Calculated properties

According to transition-state theory with Eckart tunneling on CCSD(T)//ωB97X-D3(BJ), the gas-phase ligand exchange TiH2F2 + SiH4 → TiH3F + SiH3F (remark: not checked against measurements; its basis overbinds saddles with such heavy atoms, so the barrier is probably too low) has a log10 of the rate constant in cm³ molecule⁻¹ s⁻¹ (100 °C, high-pressure limit) of -24.4, a log10 of the rate constant in cm³ molecule⁻¹ s⁻¹ (200 °C, high-pressure limit) of -21.6, a log10 of the rate constant in cm³ molecule⁻¹ s⁻¹ (300 °C, high-pressure limit) of -20.0 and a log10 of the rate constant in cm³ molecule⁻¹ s⁻¹ (400 °C, high-pressure limit) of -18.8.

At the RPBE level, Mg_6/C54-TiSi2(001) (bare) (most stable configuration found, no reaction with the surface) (remark: the same calculation in r2SCAN+rVV10 missed its lab check; a larger cell may hold a lower, longer shape; rests on an intact structure that is metastable against reacting with the surface; the thin slab distorts; the surface is metastable, as it has a lower form) shows a binding energy per atom against isolated adatoms (positive if bound) of 0.48 eV, an energy to detach one atom as an isolated adatom of 0.56 eV, an energy per atom relative to the bulk metal of 0.15 eV, a binding energy per atom against free atoms (positive if bound) of 1.18 eV, an energy to split into adsorbed clusters of 4 and 2 atoms of 0.68 eV and an energy to split into adsorbed clusters of 3 and 3 atoms of 0.48 eV.